Simulation summary

HSE predicts that Be1 I6 Zr1 in Cm has a computed band gap of 2.71 eV.